formula & case & method & remark & result \\
\hline
hydrogen interstitial close to the amorphous ZrO$_2$/amorphous Al$_2$O$_3$ interface & distance to interface 1 = 0.6 Å, in a-Al$_2$O$_3$, CN(O) = 1 at q = +1, CN(Zr) = 2 at q = -1 & TASK & one site in one model; a metastable level in HSE06; the same calculation in HSE06 missed its lab check & ε(0/-1) − E$_{VBM}$, a-ZrO$_2$ 1.47 eV \\
the gas-phase dissociative ionization e⁻ + NEt3 → CH3CH2N(CH2)CH2CH3⁺ + CH3 + 2 e⁻ & parent molecule: triethylamine & B2GP-PLYP-D3(BJ)//ωB97X-D3(BJ) & this method's mean absolute error is over its lab check's limit & reaction threshold energy from thermochemistry at 0 K 8.48 eV \\
gas-phase dissociative ionization e⁻ + ScEtCl2 → ScEtCl + Cl⁺ + 2 e⁻ & - & B2GP-PLYP-D3(BJ)//ωB97X-D3(BJ) & not checked against measurements & reaction threshold energy from thermochemistry at 0 K 18.34 eV \\
aqueous cleavage of the In-N bond of [In(OH)3-NH2]⁻ (a cluster model of InN in an alkali) by HF with H3O⁺ & 3 extra explicit H2O, [preassociated etchant] = 1 M, via initial coordination of the entering group to the metal & ωB97M-V/C-PCM//B3LYP-D4 & this method missed its lab check; the change with temperature is unreliable; the metal has fewer neighbors than in many solids, so may react far more easily than its film; the metal may hold too few waters; ωB97M-V's barriers on metals are below measured ones & per-bond log10 TST rate (rate in s⁻¹) for 1 M preassociated etchant at T = 80 °C 5.5 \\